Formula, Symmetry, Case, Theory, Result
NiCu₁₁Sn₄, "Pmm2, no. 25", "point defect Sn_Cu[0] (site 2 of 6), 32-atom host supercell", GGA-PBEsol, density of states within about 0.4 eV of the Fermi level 0.270 states/eV per atom
V₅Ru, "Cmmm, no. 65", -, LAK, density of states within about 0.4 eV of the Fermi level 0.988 states/eV per atom
Pt₄SSe₆Te, "Cm, no. 8", "point defect Va_Pt[0] (site 3 of 4), 24-atom host supercell", r²SCAN+rVV10, density of states within about 0.4 eV of the Fermi level 0.451 states/eV per atom
Mn₃Fe₈Si₅, "Pm3̄m, no. 221", -, HSE06, density of states within about 0.4 eV of the Fermi level 0.222 states/eV per atom; spin polarisation near the Fermi level 66.57 %; largest spin moment on one atom 3.463 μB
La₃Pd₂NiSn₃, "P31m, no. 157", -, HSE06, density of states within about 0.4 eV of the Fermi level 0.267 states/eV per atom
AgCu₄, "I4/mmm, no. 139", -, HSE06, density of states within about 0.4 eV of the Fermi level 0.231 states/eV per atom
TaW₆Mo, "Cmmm, no. 65", -, HSE06, density of states within about 0.4 eV of the Fermi level 0.306 states/eV per atom
MgLa2MoO6, R-3, -, LDA, density of states within about 0.4 eV of the Fermi level 0.348 states/eV per atom; spin polarisation near the Fermi level 89.72 %; largest spin moment on one atom 1.686 μB
TaSi₇C₈, "R3m, no. 160", "point defect N_C (site 7 of 8), 3.12% N doping", BEEF-vdW, density of states within about 0.4 eV of the Fermi level 0.126 states/eV per atom
antiperovskite MgCo₃C, -, "point defect In_Mg, 25% In doping", r²SCAN-L, density of states within about 0.4 eV of the Fermi level 0.749 states/eV per atom; spin polarisation near the Fermi level -12.10 %; net spin moment of the cell 4.256 μB; largest spin moment on one atom 0.407 μB
TaCuAl₆, "P4/mmm, no. 123", "point defect Mn_Cu, 1 of 4 replaced", r²SCAN, density of states within about 0.4 eV of the Fermi level 0.448 states/eV per atom
BaLa₂Se₃, "P3̄m1, no. 164", "point defect Va_Se[0] (next to 3 Ba and 3 La), 24-atom host supercell", GGA-PBEsol, density of states within about 0.4 eV of the Fermi level 0.570 states/eV per atom